Computed values

r2SCAN run on LaCu5P3 [Cmcm, orthorhombic] finished: net moment = 0.00 μB/atom
PBE run on SmTaON2 (samarium tantalum oxynitride) [P212121, orthorhombic] (remark: 4f moments left out) finished: net moment = 0.00 μB/atom